Calculations on Ga$_{Si}$ (site 3 of 3) in silicon dioxide (SiO$_{2}$) (C2, #5) (1 out of 8) with PBE+D3 yield a net spin magnetization integrated over the cell of 1 Bohr magnetons and a maximum spin magnetic moment on a single atom of 0.173 Bohr magnetons.
With r²SCAN+rVV10, we obtain for Pb$_{Bi}$ (site 2 of 2) in ordered BiOBr$_{0.5}$Cl$_{0.5}$ (Imma, #74) (1 out of 8) a net spin magnetization integrated over the cell of 1 Bohr magnetons and a maximum spin magnetic moment on a single atom of 0.184 Bohr magnetons.